{"formula": "CuGaSSe", "sg": "Cc", "xc": "AM05+U", "mean electron effective mass [electron masses]": 0.13}
{"formula": "ordered Hf0.25Zr0.75O2", "sg": "Pmmm", "case": "pressure: 9 GPa", "xc": "optB86b-vdW", "mean electron effective mass [electron masses]": 0.80}
{"formula": "ordered In0.5Sc0.5N", "sg": "P3m1", "xc": "LAK", "mean electron effective mass [electron masses]": 0.23}
{"formula": "CsPbFBr2", "sg": "P4/mmm", "case": "-2.25% uniaxial deformation along [110], cell otherwise fixed", "xc": "rev-vdW-DF2", "mean electron effective mass [electron masses]": 0.24}
{"formula": "SrPbZrHfO6", "sg": "I-4", "xc": "PBE", "remark": "doubtful", "mean electron effective mass [electron masses]": 0.49}
{"formula": "3C-SiC", "sg": "F-43m", "case": "+3% uniaxial strain along [110], other dimensions held", "xc": "LDA (VWN)", "mean electron effective mass [electron masses]": 0.30, "experiment": "unstrained SiC (zincblende, F-43m): electron mass = 0.31 m_e"}
{"formula": "Hg2SO4", "sg": "P2/c", "xc": "vdW-DF2", "mean electron effective mass [electron masses]": 0.31}
{"formula": "NaOH", "sg": "R3m", "case": "sheared by +2.25% between the [0001] and [11-20] axes", "xc": "PBEsol", "mean electron effective mass [electron masses]": 0.43}
{"formula": "SrAgSH", "sg": "P4/nmm", "case": "on the lattice of SrAgSF", "xc": "PBEsol", "mean electron effective mass [electron masses]": 0.25}
{"formula": "Al5PAs4", "sg": "R3m", "xc": "PBEsol", "mean electron effective mass [electron masses]": 0.32}
{"formula": "ThTi2O6", "sg": "C2/m", "case": "+1% [001] uniaxial strain", "xc": "LAK", "remark": "doubtful", "mean electron effective mass [electron masses]": 2.03}
{"formula": "CdZn3O4", "sg": "Cm", "case": "at 4 GPa", "xc": "PBE", "mean electron effective mass [electron masses]": 0.08}